First-principles data

We ran r2SCAN with HSE06 band edges on chlorine replacing oxygen (Cl_{O}) in tetragonal scheelite BiVO4 (at the chemical potential limit most favorable to the defect) and found that its formation energy with the Fermi level at midgap is 1.08 eV.
We ran r2SCAN on a (210)-oriented surface of cubic SrZrO3 (space group Pm-3m, #221) (outermost layer half a layer of SrO, subsurface ZrO2) and found that its energy of the lowest unoccupied surface state below the CBM is 0.24 eV and its isotropic part of the surface stress tensor (positive for tension) is 2.0 N/m.